Calculated properties

Zn2SnS4 [I-4] was studied in HSE06 hybrid DFT, where its computed bandgap equals 2.58 eV.